DFT results

According to PBEsol, Zn2CdS3 in #156 (+2.4% biaxial strain in the (11-20) plane) has a strain perpendicular to the (11-20) plane of -1.930 %. According to r²SCAN, AlGa5N2P4 in #156 (+1.6% biaxial strain in the (11-20) plane) has a strain perpendicular to the (11-20) plane of -1.092 %. At the r²SCAN level, 2H delafossite copper aluminum oxide (-1.2% biaxial strain in the (11-20) plane) shows a strain perpendicular to the (11-20) plane of 0.689 %. At the r²SCAN level, hexagonal gallium phosphide (-1.5% biaxial strain in the (11-20) plane) shows a strain perpendicular to the (11-20) plane of 0.853 %.